Simulation summary

Ni₆CaB₄ (P3̄m1) by r²SCAN → dip position in the reflection spectrum 440 nm, reflectance at the dip 40 %
GaRhCaSr (R3m) by r2SCAN+rVV10 → dip position in the reflection spectrum 670 nm, reflectance at the dip 48 %
MoCs₂SCl₅ (I4mm) by r2SCAN+U+rVV10 → ⟨V_Bader⟩(Cs) 34.7 Å3, ⟨V_Bader⟩(Mo) 12.1 Å3, ⟨V_Bader⟩(S) 30.3 Å3, ⟨V_Bader⟩(Cl) 30.0 Å3
Ca3Pd2As3 (Cmcm) by r²SCAN → ΔEf -1.10 eV/atom
La2RuRh3P4 (P-4m2) by r²SCAN → bare Drude plasma energy 3.58 eV, lowest of the three principal unscreened plasma energies 1.93 eV, lowest plasmon energy ħω_pl 18.01 eV, solar absorptivity of the opaque material 49 %, VLT (10 nm film) 30 %, spectral extent of optical hyperbolicity 0.00 eV
Zn₇Co₅Ca (Imm2) by r²SCAN → average partial charge on calcium by Bader partitioning 1.36 e, average partial charge on cobalt by Bader partitioning -0.26 e, average partial charge on zinc by Bader partitioning -0.01 e
C₁₇H₁₂F₃NO₂ (P1̄) by r2SCAN+rVV10 shifted to the HSE06 gap → refractive index at 589 nm in a direction 32° from the b axis 1.57, n(589 nm) at 41° from the a axis 1.88, n (λ = 589 nm, E at 37° to c) 2.02
RuThSb₂ (P4/nmm) by HSE → theoretical bandgap energy 0.00 eV